PET-MAD-S 1.6 (machine-learned potential) predicts that Cd2HfO4 (C2/m) (+0.75% isotropic strain within the (001) plane) has a mean atomic volume of 13.6 Å³ per atom.